DFT results

Sn4GaAg3Sr2 (No. 115) was studied in r²SCAN (remark: doubtful), where its DOS within ~0.2 eV of EF equals 0.376 states/eV per atom. Within PET-OMat-S (machine-learned potential), Cu2SnSeS2 (No. 12) (remark: doubtful: it relaxed to a cell whose proportions differ from the given one's by over 8%) is found to have a ΔEf of -0.2 eV per atom.